* Hf$_{4}$Ru$_{5}$Sn intermetallic (space group P4/mmm), (101) slab, d$_{slab}$ = 9.5 Å: MACE-MPA-0 (machine-learned potential) γ$_{surf}$ 2.45 J/m2
* MgPdAu$_{6}$ intermetallic (space group Fmmm), (110) slab, d$_{slab}$ = 11.7 Å: GGA-PBEsol γ$_{surf}$ 1.07 J/m2
* K2LiScCl6 (space group I4/m), (100) surface, 13.8 Å film: GGA-PBEsol γ$_{surf}$ 0.29 J/m2
* Ti3Ge2 (space group P4/mbm), (100) surface, 10.1 Å film: MACE-MPA-0 (machine-learned potential) γ$_{surf}$ 2.17 J/m2
* Ru$_{2}$CoAl$_{3}$ intermetallic (space group P-3m1), (11-20) slab, d$_{slab}$ = 10.4 Å: r²SCAN (remark: doubtful) γ$_{surf}$ 2.37 J/m2
* InAlTe$_{2}$ (indium aluminum telluride) (space group R3m), (11-20) slab, d$_{slab}$ = 8.1 Å: GGA-PBEsol γ$_{surf}$ 0.22 J/m2
* (100) Ba$_{2}$MgS$_{2}$I$_{2}$ surface (space group I4/mmm), d$_{slab}$ = 9.9 Å: r²SCAN+rVV10+SOC (remark: doubtful: it includes the strain energy of another functional's geometry) γ$_{surf}$ 0.53 J/m2
* Mg$_{2}$RhAu intermetallic (space group P4/mmm), (110) slab, d$_{slab}$ = 9.1 Å: r²SCAN γ$_{surf}$ 1.29 J/m2
* Co$_{4}$Al$_{5}$Si (cobalt aluminum silicide) (space group C2/m), (010) slab, d$_{slab}$ = 7.9 Å: GGA-PBEsol γ$_{surf}$ 2.02 J/m2
* PdZn8 (space group I4/mmm), (100) surface, 8.1 Å film: r²SCAN γ$_{surf}$ 1.04 J/m2
* Ti$_{6}$WO$_{12}$ (titanium tungsten oxide) (space group R-3), (10-11) slab, d$_{slab}$ = 11.3 Å: GGA-PBEsol γ$_{surf}$ 0.73 J/m2
* (010) Si$_{2}$CGe surface (space group Cm), d$_{slab}$ = 10.0 Å: GGA-PBEsol γ$_{surf}$ 1.07 J/m2
* (010) Sc$_{6}$Te$_{2}$Se surface (space group C2/m), d$_{slab}$ = 5.7 Å: HSE (remark: doubtful: it includes the strain energy of another functional's geometry) γ$_{surf}$ 1.11 J/m2
* (100) perovskite CaPbO$_{3}$ surface, d$_{slab}$ = 8.9 Å: HSE γ$_{surf}$ 1.02 J/m2
* Zr$_{2}$TaGe$_{2}$ (zirconium tantalum germanide) (space group P4/mbm), (100) slab, d$_{slab}$ = 6.9 Å: r²SCAN+SOC γ$_{surf}$ 2.46 J/m2
* Tl$_{2}$ZrSe$_{3}$ (thallium zirconium selenide) (space group P2$_{1}$/m), (010) slab, d$_{slab}$ = 4.0 Å: HSE γ$_{surf}$ 0.21 J/m2
* ScVO$_{3}$ (scandium vanadium oxide) (space group R-3), (10-11) slab, d$_{slab}$ = 8.5 Å: HSE (remark: doubtful: it includes the strain energy of another functional's geometry) γ$_{surf}$ 1.84 J/m2
* (001) monoclinic CsSnCl$_{3}$ surface, d$_{slab}$ = 23.0 Å: PET-MAD-S 1.6+D3(BJ) (machine-learned potential) γ$_{surf}$ 0.14 J/m2
* Au$_{2}$Zn$_{2}$Al intermetallic (space group Cmc2$_{1}$), (010) slab, d$_{slab}$ = 13.7 Å: r²SCAN γ$_{surf}$ 1.20 J/m2
* BaAgGa$_{3}$ intermetallic (space group I4mm), (100) slab, d$_{slab}$ = 9.0 Å: DFT-LDA (remark: doubtful: it includes the strain energy of another functional's geometry) γ$_{surf}$ 0.91 J/m2
* Hf2NiCu3Al2 (space group P3m1), (11-20) surface, 8.3 Å film: GGA-PBEsol γ$_{surf}$ 2.16 J/m2
* TiPtAu intermetallic (space group P4/nmm), (101) slab, d$_{slab}$ = 9.3 Å: r²SCAN γ$_{surf}$ 2.19 J/m2
* FePt$_{5}$Zn$_{4}$ intermetallic (space group P4/mmm), (110) slab, d$_{slab}$ = 7.9 Å: HSE12 (remark: doubtful: it includes the strain energy of another functional's geometry) γ$_{surf}$ 1.78 J/m2
* (100) β-WP$_{2}$ surface, d$_{slab}$ = 6.3 Å: r²SCAN γ$_{surf}$ 2.50 J/m2